Calculated properties

r2SCAN run on tetragonal AuRhHf (P4/nmm, tetragonal) finished: real permittivity ε′ at 633 nm = 7.7, imaginary dielectric function ε_2(633 nm) = 8.9
r2SCAN run on tetragonal In4Ag3MgSr2 (P-4m2, tetragonal) finished: real permittivity ε′ at 633 nm = -13, imaginary dielectric function ε_2(633 nm) = 8.2
r2SCAN run on tetragonal AlCu5P (P4/mmm, tetragonal) finished: real permittivity ε′ at 633 nm = -5.4, imaginary dielectric function ε_2(633 nm) = 14
r2SCAN run on Y6GaAl5 (Cmmm) finished: real permittivity ε′ at 633 nm = -2.0, imaginary dielectric function ε_2(633 nm) = 32
r2SCAN run on tetragonal InTiPd2 (P4/mmm, tetragonal) finished: real permittivity ε′ at 633 nm = 0.52, imaginary dielectric function ε_2(633 nm) = 20
r2SCAN run on tetragonal Ag2Ca2Sr (I4/mmm, tetragonal) finished: real permittivity ε′ at 633 nm = -10, imaginary dielectric function ε_2(633 nm) = 6.3
r2SCAN run on tetragonal PtNi3Sr2Ge4 (P-4m2, tetragonal) finished: real permittivity ε′ at 633 nm = -6.8, imaginary dielectric function ε_2(633 nm) = 11
r2SCAN run on rhombohedral Ga3Pd3Sc (R-3, rhombohedral) finished: real permittivity ε′ at 633 nm = -1.9, imaginary dielectric function ε_2(633 nm) = 29
r2SCAN run on rhombohedral AuPt2B (R3m, rhombohedral) finished: real permittivity ε′ at 633 nm = -2.2, imaginary dielectric function ε_2(633 nm) = 21
r2SCAN run on tetragonal RhNi2Ta2 (P4/mbm, tetragonal) finished: real permittivity ε′ at 633 nm = 11, imaginary dielectric function ε_2(633 nm) = 19
r²SCAN+rVV10 run on trigonal BiCdSb (P3m1, trigonal) finished: real permittivity ε′ at 633 nm = -21, imaginary dielectric function ε_2(633 nm) = 24
r2SCAN run on orthorhombic PdZrSi (Pnma, orthorhombic) finished: real permittivity ε′ at 633 nm = 1.8, imaginary dielectric function ε_2(633 nm) = 24
r2SCAN run on tetragonal Sn3AgNi4La2 (P-4m2, tetragonal) finished: real permittivity ε′ at 633 nm = -3.0, imaginary dielectric function ε_2(633 nm) = 14
r2SCAN run on PtAgAu4 (Cmmm) finished: real permittivity ε′ at 633 nm = -8.8, imaginary dielectric function ε_2(633 nm) = 15
r2SCAN run on orthorhombic AuAg (Pmma, orthorhombic) finished: real permittivity ε′ at 633 nm = -16, imaginary dielectric function ε_2(633 nm) = 3.6
r2SCAN run on La2CoIn (P4/mmm) finished: real permittivity ε′ at 633 nm = 1.5, imaginary dielectric function ε_2(633 nm) = 25